Calculated properties

Crystal, Space group, Case, Method, Remark, Result
orthorhombic Sn3MgO4, #38, +4.5% shear strain between [010] and [100], rVV10, -, energy relative to the unstrained cell 9.129 meV/atom; shear stress 3.515 GPa
orthorhombic KCd2InSe2S2, #42, -, rMS-RPBEl, doubtful: it relaxed to a cell whose proportions differ from the given one's by over 8%, volume 30.7 Å³ per atom
monoclinic Ag2HgGeSSe3, #8, +1% biaxial strain in the (001) plane, LDA, -, volume 24.3 Å³ per atom
Mg3HgS2Se2, R3m, -, PET-MAD-S 1.6 (machine-learned potential), -, energy of formation -1.21 eV per atom